DFT results

Calculations on Li replacing Zn adjacent to H in an interstitial position (Li_Zn–H_i) in InGaZnO4 [P2/m, No. 10] (Ga and Zn ordered in rows, charge +1, spin 1/2, about C1 symmetry, nucleus: Zn with 4 O at 1.93 to 1.98 Å, 2.53 Å from the atom with the most spin) with PBEsol on HSE06 geometries (remark: the isotropic part lacks core polarization) yield a ⁶⁷Zn isotropic hyperfine interaction A_iso of -9.78 MHz and a ⁶⁷Zn anisotropic hyperfine constant b (A∥ = a + 2b) of 3.07 MHz. Calculations on Ru replacing Zn (Ru_Zn) in ZnO (charge +1, spin 5/2, about C3v symmetry, nucleus: Zn with 4 O at 1.95 to 2.02 Å, 3.29 Å from the atom with the most spin, mean of 3 alike) with r²SCAN on HSE06 geometries (remark: the isotropic part lacks core polarization) yield a ⁶⁷Zn isotropic hyperfine interaction A_iso of 0.62 MHz and a ⁶⁷Zn anisotropic hyperfine constant b (A∥ = a + 2b) of 0.23 MHz.